crystal  space group  theory  E_form [eV/atom]
TiTaCo  Fddd  DFT-PBE  -0.25